First-principles data

## Mg3Ag4Sn in Im-3m
PBE results
G-modulus: 21 GPa
Young's modulus of elasticity: 57 GPa